First-principles data

a-SiBCN (8 at.% H, Si28B24N54C8H10 supercell), one CH4 molecule, at one cell's lowest site, centred 2.42 Å from the nearest atom of the undisturbed glass, closest contact H to H 2.20 Å by PBE0-D3(BJ) on r2SCAN+rVV10 geometries (remark: not checked against measurements; the glass is a bond-switching model; for the intact gas, which may also react with the glass) -> solution energy (from the free gas, negative if bound) -0.42 eV